Simulation summary

DFT (r2SCAN) gives tetragonal KLuO4Zr (P-42_1m) a formation energy of -3.32 eV per atom.
DFT (r2SCAN) gives AcAsS (Pnma) a calculated Eg of 0.64 eV.
r2SCAN+U+rVV10 gives trigonal Li2Ni4O5 (P-3m1) a calculated Eg of 3.54 eV.
DFT (r2SCAN) predicts that BaMgVN3 (Cmcm) has a magnetic moment per atom of 0.00 μ_B/atom.
r2SCAN+rVV10 gives monoclinic RuSSb (P2_1) a calculated smallest direct band-gap energy Eg,dir of 1.11 eV.
r2SCAN+rVV10 gives As9S7 (P1) a formation energy of -0.12 eV per atom.
DFT (r2SCAN) predicts that cubic Al3Ga3Na6O24Te4 (I-43d) has a formation energy of -1.98 eV per atom.
DFT (r2SCAN) predicts that trigonal IrNi3S8 (P-3m1) has a cell volume per atom of 16.5 Å³/atom.
DFT (r2SCAN) gives hexagonal ClFe2Th2 (P6_3/mmc) a formation energy of -0.56 eV per atom.
DFT (r2SCAN) gives Pd5Te (C2/m) a modulus of rigidity (G) of 25 GPa and a Young's modulus E of 72 GPa.
DFT (r2SCAN) predicts that orthorhombic B17Si3Ti10 (Cmcm) has a cell volume per atom of 9.3 Å³/atom.
r2SCAN+rVV10 predicts that triclinic Al2AsInSe4Zn (P1) has a bulk modulus K of 44 GPa.
DFT (r2SCAN) predicts that cubic AsLuNi (F-43m) has a modulus of rigidity (G) of 63 GPa and a Young's modulus E of 159 GPa.
r2SCAN+rVV10 predicts that orthorhombic Cu3PS4 (Pmn2_1) has a formation energy of -0.38 eV per atom.
DFT (r2SCAN) predicts that hexagonal CaPd5(10-13) (P6/mmm) has a surface energy σ of 1.49 J/m².
DFT (r2SCAN) predicts that cubic LuO (Fm-3m) has a magnetic moment per atom of 0.00 μ_B/atom.
hybrid DFT (HSE06) predicts that tetragonal ClF6LaTi (P4/nmm) has a calculated smallest direct band-gap energy Eg,dir of 4.33 eV and a bandgap calculated with spin–orbit coupling (SOC) of 4.27 eV.
DFT (r2SCAN) gives orthorhombic FeLiO2(101) (Pnma) a VBM depth below vacuum of 5.00 eV.
DFT (r2SCAN) predicts that a neutral O vacancy in Ca2HfZrO6 (R3) (O-rich) has a formation energy E_f of 7.01 eV.
DFT (r2SCAN) predicts that orthorhombic Br4Li2Sr(021) (Cmc2_1) has a surface energy σ of 0.19 J/m².
DFT (r2SCAN) predicts that orthorhombic As2KLiSi(001) (Fddd) has a surface energy σ of 0.25 J/m².
DFT (r2SCAN) predicts that the (10-13) surface of Ti9Mo6N14 (P63/mcm) has an electron work function of 3.45 eV.
r2SCAN+rVV10 predicts that the (0001) surface of Zr2CI2 (P-3m1) has an electron work function of 3.80 eV.
DFT (r2SCAN) predicts that cubic N9Nb2Ti7(100) (Fm-3m) has a surface energy σ of 1.42 J/m².
r2SCAN+rVV10 predicts that orthorhombic Br39Cs36Tl (Pmm2) has a modulus of rigidity (G) of 8 GPa and a Young's modulus E of 20 GPa.
G0W0 from HSE06 with spin-orbit coupling predicts that AlGeAsO6 (P42nm) (start: HSE06) has a calculated Eg of 5.35 eV.
DFT (r2SCAN) gives trigonal Co8Cu6Ni (P-3m1) (remark: the magnetic order is undecided) a largest site-resolved magnetic moment of 1.98 μB, a magnetic polarization J of 1.08 T, an absolute value of the spin polarization at EF of 50 % and an energy gain of the FM state over the most stable alternative spin configuration of 0.0 meV per magnetic atom.
hybrid DFT (HSE06) predicts that Ag11V12IF72 (Pm) has a calculated Eg of 1.32 eV.
DFT (r2SCAN) gives monoclinic Nb8TaTe (P2_1/c) a formation energy of -0.05 eV per atom.
hybrid DFT (HSE06) gives Chevrel-phase MgMo3Se4 (P-1) a calculated smallest direct band-gap energy Eg,dir of 2.05 eV and a bandgap calculated with spin–orbit coupling (SOC) of 1.90 eV.
hybrid DFT (HSE06) gives orthorhombic MgO12Ta4Zn (Cmmm) a cell volume per atom of 11.4 Å³/atom.
DFT (r2SCAN) predicts that Y3Pa3Ge2Si9 (Imm2) has a magnetic moment per atom of 0.00 μ_B/atom.